{"compound": "monoclinic C14H10N2Se", "space_group": "C2/c", "method": "r2SCAN+rVV10", "mean Bader charge on carbon atoms [e]": 0.03, "mean Bader charge on hydrogen atoms [e]": 0.06, "mean Bader charge on nitrogen atoms [e]": -0.74, "mean Bader charge on selenium atoms [e]": 0.48}
{"compound": "tetragonal Ag1 Ce1 N1 Se1", "space_group": "P4/nmm", "method": "r2SCAN shifted to the HSE06 gap", "n⊥c (λ = 589 nm)": 4.16, "n (E ∥ c, λ = 589 nm)": 4.50}